tetragonal HfO₄Si (space group I4₁/amd, tetragonal), Hf monovacancy, charge -1, spin 1/2, about C1 symmetry, nucleus: Si with 4 O at 1.61 to 1.69 Å, 1.69 Å from the atom with the most spin | r2SCAN on HSE06 geometries (remark: this charge is never the stable one; the isotropic part lacks core polarization) | isotropic ²⁹Si hyperfine coupling a: 33.1 MHz | axial ²⁹Si hyperfine coupling b (A∥ = a + 2b): -0.88 MHz